compound  symmetry  theory  remark  ΔE_mix vs. R3m GaSe and R3m GaS [meV/atom]
ordered GaSe0.25S0.75  Cm, monoclinic  HISS  doubtful: it includes the strain energy of another functional's geometry  5.892